hybrid DFT (HSE06) gives interstitial Fe in wurtzite GaN (space group P63mc) (charge +2, spin 2, about Cs symmetry, nucleus: Ga with 4 N at 1.85 to 2.07 Å and 1 Fe at 2.40 Å, 2.4 Å from the atom with the most spin, mean of 2 alike) (remark: the isotropic part lacks core polarization) a gallium-69 contact hyperfine constant of -20.0 MHz and a b(⁶⁹Ga) (axial hf term, A∥ = a + 2b) of 0.97 MHz. DD-PBE0 on HSE06 geometries gives manganese substituting for gallium in monoclinic gallium(III) oxide (charge +1, spin 3/2, on the Ga site with 6 O at a mean 2.00 Å, about Cs symmetry, nucleus: Ga with 4 O at 1.82 to 1.87 Å, 3.35 Å from the atom with the most spin, mean of 2 alike) (remark: the isotropic part lacks core polarization) a gallium-69 contact hyperfine constant of 8.94 MHz and a b(⁶⁹Ga) (axial hf term, A∥ = a + 2b) of 0.87 MHz. PBEsol on HSE06 geometries gives rhodium substituting for gallium in monoclinic IGZO (InGaZnO₄) (space group P2/m) (Ga and Zn ordered in rows, charge +1, spin 1/2, about Cs symmetry, nucleus: Ga with 5 O at 1.85 to 2.19 Å, 3.4 Å from the atom with the most spin, mean of 2 alike) (remark: the isotropic part lacks core polarization) a gallium-69 contact hyperfine constant of 91.4 MHz and a b(⁶⁹Ga) (axial hf term, A∥ = a + 2b) of 6.47 MHz.